First-principles data

wurtzite CoO(0001) with 5.7 bridging OH per nm² (a model of cobalt's native oxide) versus amorphous SiO2 with 4.1 OH per nm², initial uptake of tricarbonyl(trimethylenemethane)ruthenium after the inhibitor acetic acid (100 Pa; a layer with a one-molecule gap in each cell wherever it stays), precursor at 10 Pa by transition-state theory on r2SCAN+rVV10 (no better than guessing on published processes) (remark: this method missed its lab check on sticking probabilities; first steps on ideal surfaces, not a film's selectivity; one patch of a glass that a learned potential made; the reference surface relaxed to a lower form; the slab has a lower form; this approach missed its lab check on selectivity; uptake on oxidised Co may be too high) → log10 of the uptake rate on oxidised Co over that on SiO2 (150 °C) -0.9